Boltzmann equation in PET-MAD, on a structure that the potential relaxed and DFT didn't gives CaZnAsF [P4/nmm] (temperature: 300) a MLIP-BTE fraction of phonon thermal conductivity arising from intermode tunneling at room temperature of 7 %, a 4ph share of the total scattering rate of heat-carrying phonons at room temperature (phonon BTE with an ML potential) of 10 % and a κ-weighted median phonon MFP (MLIP, BTE, 300 K) of 8.7 nm.
r2SCAN meta-GGA predicts that SnZrTe [P4/nmm] has an atomic volume of 24.6 Å3/atom.
Experiment gives NbH2 (Fm-3m) a cohesive energy of 4.13 eV per atom. r2SCAN meta-GGA predicts that NbH2 [P6_3mc] has a mass density of 6.72 g cm⁻³, an energy above the convex hull of competing phases of 31 meV per atom, a crystal binding energy relative to isolated atoms of 3.93 eV atom⁻¹ and an electronic density of states at the Fermi level N(E_F) of 0.24 per eV per atom.
phonons alone in PBEsol, at 300 K predicts that PbZr3 [Cmcm] has an electron MFP at room temperature of 3.7 nm.
When WS2 (P63/mmc) is measured, the smallest direct gap is 2.0 eV (300 K, A exciton transition energy, exciton binding not added), the band gap is 1.4 eV (2H, bulk, indirect) and the density is 7.5 g/cm³ (C7). HSE06+D3 gives WS2 [P6_3/mmc] a computed smallest valence-to-conduction band separation at the same k-point of 2.40 eV, a computed electronic band gap E_g with SOC included of 1.24 eV, a mass density of 8.19 g cm⁻³ and an energy above the convex hull of competing phases of -911 meV per atom.
DFT (PBEsol) predicts that TiSb2 [I4/mcm] has an intrinsic resistivity at 300 K of 44.0 μΩ·cm.
r2SCAN meta-GGA predicts that GaBaSi [P6/mmm] has an atomic volume of 27.1 Å3/atom.
r2SCAN meta-GGA predicts that Tl2LuLi [P4/mmm] (remark: the magnetic order is undecided) has a highest magnetic moment on any atom of 0.12 Bohr magnetons, a magnetic polarization J of 0.03 T, an abs(P(E_F)) of 1 % and an energy of the lowest non-ferromagnetic order relative to the ferromagnetic state of 1 meV per magnetic atom.
When K2O (Fm-3m) is measured, the cohesive energy is 2.7338 eV per atom (0 K). When K2O (cubic, Fm-3m) is measured, the density is 2.32 g/cm³ (298 K). r2SCAN+rVV10 gives K2O [P-3m1] a mass density of 2.19 g cm⁻³, an energy above the convex hull of competing phases of 113 meV per atom and a crystal binding energy relative to isolated atoms of 2.67 eV atom⁻¹.
r2SCAN+rVV10, averaged at 300 K gives AlBeLuC2 [P3m1] an average effective mass of holes of 0.53 m₀.
HSE06 hybrid DFT predicts that Al2BaTe4 [P4/nbm] has a computed bandgap of 2.26 eV.
r2SCAN meta-GGA predicts that Ag2Hg9Sb4I8 [P-4] has a m_h* along the heaviest direction of 2.45 m₀, a splitting between the top two valence bands at the VBM of 0.26 eV, a minimum energy separation to the next conduction band for states near the CBM of 1.15 eV, a smallest separation ΔE_min to the next band for near-edge hole states of 0.11 eV, an energy of the lowest opposite-spin conduction state above the conduction band minimum of 0.00 eV and a magnitude of the exchange splitting of the valence band edge of 0.00 eV.
r2SCAN meta-GGA predicts that WHo6O12 [R-3] (remark: 4f moments left out) has a net magnetization of 0.00 μB/atom.
r2SCAN meta-GGA gives Sc2CaLiC4 [Immm] a mass density of 3.01 g cm⁻³, an energy above the convex hull of competing phases of 124 meV per atom, a crystal binding energy relative to isolated atoms of 5.55 eV atom⁻¹ and an electronic density of states at the Fermi level N(E_F) of 0.41 per eV per atom.
As measured, Y2O3 (Ia-3) has a static permittivity of 15 (approximate value). r2SCAN meta-GGA predicts that hexagonal Y2O3 [P-3m1] has a low-frequency dielectric constant of 18.8.
In the lab, Al3BC3 (phase not stated) shows a density of 2.58 g/cm³ (ceramic). r2SCAN+rVV10 gives Al3BC3 [P6_3/mmc] a mass density of 2.68 g cm⁻³, an energy above the convex hull of competing phases of 6 meV per atom and a crystal binding energy relative to isolated atoms of 6.02 eV atom⁻¹.